{"compound": "bare TiN(100) surface versus an amorphous SiO2 surface with 4.1 OH per nm²", "system": "initial uptake of bis(cyclopentadienyl)ruthenium after the inhibitor acetylacetone (enol) (100 Pa; a layer with a one-molecule gap in each cell wherever it stays), under 10 Pa of precursor", "method": "transition-state theory on optB88-vdW//r2SCAN+rVV10 (no better than guessing on published processes)", "remark": "r2SCAN+rVV10 missed its lab check on sticking probabilities; first steps on ideal surfaces, not a film's selectivity; one patch of a glass that a learned potential made; the limits are for a further step that takes 1 s or no time; the slab has a lower form; this approach missed its lab check on selectivity; uptake on TiN(100) may be too low", "lower limit of log10(uptake rate on TiN(100) / uptake rate on SiO2) at 150 °C": -17.6, "lower limit of log10(uptake rate on TiN(100) / uptake rate on SiO2) at 250 °C": -17.4, "lower limit of log10(uptake rate on TiN(100) / uptake rate on SiO2) at 350 °C": -17.3, "upper limit of lg(R_TiN(100)/R_SiO2) at T = 150 °C": -10.1, "upper limit of lg(R_TiN(100)/R_SiO2) at T = 250 °C": -8.9, "upper limit of lg(R_TiN(100)/R_SiO2) at T = 350 °C": -8.1}